DFT results

| Compound | Symmetry | Case | Theory | Remark | Result |
|---|---|---|---|---|---|
| cubic AlCuPt | #216 | (110) surface, 10.2 Å thick layer | GGA-PBEsol | - | density of states within about 0.2 eV of the Fermi level 0.352 states/eV per atom |
| orthorhombic CuAu3La2 | #25 | Pt(Au) center (next to 3 Au), 1-in-12 replacement | r²SCAN+rVV10 | - | substitution energy -0.40 eV |
| tetragonal Al3Ru2 | #139 | Co(Al) center (next to 6 Al and 8 Ru), 1-in-15 replacement | r²SCAN+rVV10 | - | density of states within about 0.4 eV of the Fermi level 0.286 states/eV per atom; spin polarisation near the Fermi level -0.01 %; net spin moment of the cell 2.743 μB; largest spin moment on one atom 2.271 μB |
| NaMgCuF6 | P312 | - | HISS | - | magnetic moment 0.22 μB per atom |
| wolframite-type TaScO4 | #13 | H(O) center (next to 2 Sc and 1 Ta), 1-in-16 replacement | MACE-MPA-0 (machine-learned potential) | - | substitution energy 4.82 eV |
| cubic Ga3CoSc | #221 | V(Co) (q = 0) center, 30-atom cell, μ_i = μ_i(pure element) | GGA-PBEsol | - | formation energy 1.70 eV |
| tetragonal Ga4Ti2Ca | #139 | (100) surface, 6.8 Å thick layer | HSE06 | - | calculated band gap 0.00 eV |
| CaCu2GeS4 | I-42m | - | PET-OMat-S+D3(BJ) (machine-learned potential) | - | bulk modulus 60 GPa |
| B2 AlPd | #221 | Hf(Pd) center, 1-in-16 replacement | r²SCAN | doubtful | substitution energy 2.38 eV |
| orthorhombic Sn3ScMg2 | #65 | (010) surface, 7.1 Å thick layer | r²SCAN | - | density of states within about 0.2 eV of the Fermi level 0.371 states/eV per atom |
| monoclinic Fe2NiSe4 | #12 | (001) surface, 10.4 Å thick layer | r²SCAN | doubtful | calculated band gap 0.00 eV |
| cubic Ru4CeP12 | #204 | - | GAM | - | calculated gap between filled and empty levels 0.026 eV |
| tetragonal AgLa5Mg4 | #123 | Cu(Ag) center, 1-in-4 replacement | r²SCAN+D3(BJ)-ATM | doubtful: it includes the strain energy of another functional's geometry | substitution energy 0.41 eV |
| rhombohedral SnCdCl6 | #148 | Cd(i) (q = 0) center, 32-atom cell, μ_i = μ_i(pure element) | LAK | doubtful: it includes the strain energy of another functional's geometry | formation energy -0.45 eV |
| tetragonal Sn4CuCo | #123 | Mn(Cu) center, 1-in-4 replacement | r²SCAN | doubtful | density of states within about 0.4 eV of the Fermi level 0.417 states/eV per atom; spin polarisation near the Fermi level -3.02 %; net spin moment of the cell 0.863 μB; largest spin moment on one atom 3.449 μB |
| monoclinic Sr5Si4 | #12 | (010) surface, 7.2 Å thick layer | HSE06 | - | work function 3.19 eV |
| tetragonal Ga4InRhY | #123 | V(Y) (q = 0) center, supercell size: 28 atoms | r²SCAN | - | mean outward shift of the defect site's first shell of neighbours -0.082 Å; largest shift of a host atom 0.228 Å |
| orthorhombic Sn5In3 | #47 | V(In) (q = 0) center (next to 2 In and 10 Sn), 32-atom simulation cell, In-rich chemical potentials | HSE06 | doubtful: it includes the strain energy of another functional's geometry | formation energy 0.32 eV |
| orthorhombic YLaO3 | - | (100) surface, 12.1 Å thick layer | LDA | - | ionization energy 5.52 eV |
| orthorhombic V3Ti | #63 | (010) surface, 8.6 Å thick layer | r²SCAN | - | mean distance to the nearest neighbour 2.473 Å; distance between the film's outermost nuclei 6.425 Å; shortest distance between two atoms 2.390 Å |
| orthorhombic Sc3YSb4 | #65 | - | GGA-PBEsol | - | density of states within about 0.4 eV of the Fermi level 0.196 states/eV per atom |
| rhombohedral GaIn3O6 | #148 | Zn(Ga) center (site 2 of 2), 1-in-4 replacement | BLYP+U | - | net spin moment of the cell 0.997 μB; largest spin moment on one atom 0.088 μB |
| 2H-NbS2 | P63/mmc | Zn substituting for Nb, 1 in 8 | GFN1-xTB (tight binding) | doubtful: it relaxed to a cell whose proportions differ from the given one's by over 8% | density of states within about 0.4 eV of the Fermi level 0.927 states/eV per atom |
| orthorhombic BaTeS3 | #62 | - | HSE06 | - | median energy of the optical transitions 5.311 eV |